Computed values

formula, system, functional, remark, result
α-quartz SiO2(0001) with 9.7 geminal silanols per nm², "N atom (in C12H31N4W; bonded to 2 C and W) of reacted W(NtBu)2(NMe2)2 (turned into C12H31N4W (with H from the slab, on O)), coverage 0.70 per nm²", r2SCAN on r2SCAN+rVV10 geometries, other products may be lower, "Bader charge of N (ground state) -1.24 e; Bader charge of N (with the core hole, counting its charge) -1.18 e; adsorbate's gain of Bader electrons with the core hole (which overstates the charge transfer) 0.09"
(0001) surface of β-Si₃N₄ with NH₂ and NH coverages of 6.0 and 6.0 nm⁻², "surface N atom (bonded to 2 H and Si, and to Al of the adsorbate; donating an H bond to N; level with the adsorbate-free surface's top heavy atom) beside intact adsorbed AlMe2(OiPr), coverage 0.67 per nm²", r2SCAN on r2SCAN+rVV10 geometries, -, "Bader charge of N (ground state) -1.73 e; Bader charge of N (with the core hole, counting its charge) -1.51 e"
clean (1̄11)-oriented monoclinic HfO₂ surface, "N atom (in C3H8N; bonded to 2 C, and to Hf of the surface) of the adsorbed product of the step Hf(NEtMe)4 → Hf(NEtMe)3* + NEtMe*, coverage 0.76 per nm²", r2SCAN on r2SCAN+rVV10 geometries, the product may have lower forms, "Bader charge of N (ground state) -1.27 e; Bader charge of N (with the core hole, counting its charge) -1.20 e; adsorbate's gain of Bader electrons with the core hole (which overstates the charge transfer) 0.29"
TiN(100) (clean surface), "surface N atom (bonded to 5 Ti, and to Si of the adsorbate; 0.1 Å above the adsorbate-free surface's top heavy atom) beside intact adsorbed SiH2Cl2, coverage 0.86 per nm²", r2SCAN on r2SCAN+rVV10 geometries, "at best metastable, as a reacted form is lower", "Bader charge of N (ground state) -2.06 e; Bader charge of N (with the core hole, counting its charge) -1.65 e"
AlN(101̄0) (clean surface), "N atom (bonded to H and 2 C, and to Al of the surface; donating an H bond to N) of intact adsorbed HNMe2, coverage 1.08 per nm²", r2SCAN on r2SCAN+rVV10 geometries, -, "Bader charge of N (ground state) -1.38 e; Bader charge of N (with the core hole, counting its charge) -1.29 e; adsorbate's gain of Bader electrons with the core hole (which overstates the charge transfer) 0.20"
GaN, "Au atom occupying a Ga lattice site (AuGa), charge -2, atom: N with 3 Ga at 1.87 Å and 1 Au at 2.31 Å, 2.3 Å from the defect", DFT (r2SCAN), -, Bader charge of N (ground state) -1.54 e; change in the Bader charge of N (from the perfect crystal) 0.07 e
"NH₂/H-terminated Si(100)-(2×1) (one of each per dimer, all NH₂ on the same side of the dimer row)", "surface N atom (bonded to 2 H and Si, and to Mo of the adsorbate; 0.1 Å below the adsorbate-free surface's top heavy atom; N-Si 1.80 Å, N-adsorbate Mo 2.35 Å) beside intact adsorbed MoO2Cl2, coverage 0.85 per nm²", r2SCAN on r2SCAN+rVV10 geometries, "at best metastable, as a reacted form is lower", "Bader charge of N (ground state) -1.61 e; Bader charge of N (with the core hole, counting its charge) -1.44 e"
bare α-Al2O3(0001), "N atom (in C2H6N; bonded to 2 C, and to Al of the surface) of reacted SiMe2(NMe2)2 (split into C4H12NSi (on Al and O) and C2H6N (on Al)), coverage 0.73 per nm²", r2SCAN on r2SCAN+rVV10 geometries, other products may be lower, "Bader charge of N (ground state) -1.48 e; Bader charge of N (with the core hole, counting its charge) -1.30 e; adsorbate's gain of Bader electrons with the core hole (which overstates the charge transfer) 0.13"